Zr<sub>3</sub>Mg<sub>5</sub> (I4/mmm) by HSE => N(E) within ~0.2 eV of E<sub>F</sub> 0.763 states/eV per atom
YCu3Al2 (Cmmm) by GGA-PBEsol => N(E) within ~0.2 eV of E<sub>F</sub> 0.385 states/eV per atom, shear modulus (VRH average) 66.17 GPa, isotropic Young's modulus in the Voigt–Reuss–Hill (VRH) scheme 166.6 GPa, Drude plasma energy ħω_p averaged over directions 5.360 eV, direction-averaged ρλ 11.71 10⁻¹⁶ Ω m², Poisson's ratio (Voigt–Reuss–Hill average) 0.259
MgCuO2 (magnesium copper oxide) (Cmme), uniaxially strained by -3% along [010] by r²SCAN => N(E) within ~0.2 eV of E<sub>F</sub> 0.244 states/eV per atom, ΔE vs. the undeformed cell 6.976 meV atom⁻¹, σ (uniaxial, tension positive) -8.195 GPa
YScC (P2/m), +0.8% uniaxial strain along [010] by GGA-PBEsol => N(E) within ~0.2 eV of E<sub>F</sub> 0.920 states/eV per atom, ΔE vs. the undeformed cell 0.665 meV atom⁻¹, σ (uniaxial, tension positive) 1.101 GPa
Ag<sub>2</sub>BaP<sub>2</sub> (I4/mmm), on the lattice of BaCu2P2 by rSCAN => N(E) within ~0.2 eV of E<sub>F</sub> 0.457 states/eV per atom
Sc3Pd2Au (P4/mmm), on the lattice of Sc3Pd2Cu by SG4 => N(E) within ~0.2 eV of E<sub>F</sub> 0.737 states/eV per atom
AlGaZn<sub>2</sub>Ce (Imm2) by HSE => N(E) within ~0.2 eV of E<sub>F</sub> 0.202 states/eV per atom, near-E<sub>F</sub> spin polarization -0.28 %, maximum spin magnetic moment on a single atom 0.991 μ_B
Cu<sub>2</sub>Sn<sub>3</sub>Al (Fmm2), -1.2% uniaxial strain along [010] by BEEF-vdW => N(E) within ~0.2 eV of E<sub>F</sub> 0.395 states/eV per atom, ΔE vs. the undeformed cell 0.726 meV atom⁻¹, σ (uniaxial, tension positive) -0.825 GPa